Simulation summary

According to r2SCAN+rVV10, one HCl molecule in vitreous TiSi2O6 (at rest in the lowest-energy site of one cell, centered 2.96 Å from the nearest atom of the pristine glass, shortest contact H–O 1.66 Å) (remark: a learned potential made the glass; for the intact gas, which may also react with the glass) has a maximum guest harmonic frequency in the frozen-host approximation of 2290 cm⁻¹, a 2nd highest guest harmonic frequency in the frozen-host approximation of 650 cm⁻¹, a 3rd highest harmonic vibrational wavenumber of the guest in the rigid glass of 550 cm⁻¹, a rigid-host harmonic frequency ω of guest mode 4 (in descending order of frequency) of 150 cm⁻¹, a rigid-host harmonic frequency ω of guest mode 5 (in descending order of frequency) of 90 cm⁻¹ and a rigid-host harmonic frequency ω of guest mode 6 (in descending order of frequency) of 40 cm⁻¹.